DFT-r2SCAN run on GeSi2O6 (C222), -0.5% uniaxial strain along [100] finished: E_strain = 0.143 meV/atom, uniaxial tensile stress (negative in compression) = -0.635 GPa
DFT-HSE06 run on B1 zinc oxide, +1% (001) biaxial strain, out-of-plane dimension fixed (remark: doubtful: it includes the strain energy of another functional's geometry) finished: E_strain = 2.468 meV/atom